Cu2GaBSe4 in I-4
functional: r2SCAN meta-GGA
net magnetic moment μ: 0.00 μB per atom